Calculated properties

crystal  space group  method  volume per atom [Å³/atom]
SnInNb  P6₂22  r²SCAN  23.2
Be₇B₂C₃  P6₃mc  r2SCANh  6.8
Ir₅Mn₇  Pmmm  r²SCAN  13.8
TiY₂BaO₆  C2/m  r²SCAN  13.6